Calculated properties

| crystal | case | theory | remark | +2/+1 trap level above the valence band edge of amorphous InGaZn4O7 [eV] |
|---|---|---|---|---|
| In interstitial near the amorphous HfO2/amorphous InGaZn4O7 interface | depth of 0.4 Å in amorphous HfO2 from interface 1, 4 O neighbor(s) in charge state +3, 3 O neighbor(s) in charge state +1 | r2SCAN meta-GGA | one site in one model; one charge is only metastable; includes a wider rearrangement of the stack; the defect moves or rebonds away from this site; not converged with the cell's size; the same calculation in HSE06 missed its lab check | 1.81 |